DFT results

According to HSE06 hybrid DFT, a (100)-oriented surface of Cu3Pt4W in I4/mmm (3.9 Å slab) has a work function Φ of 5.14 eV.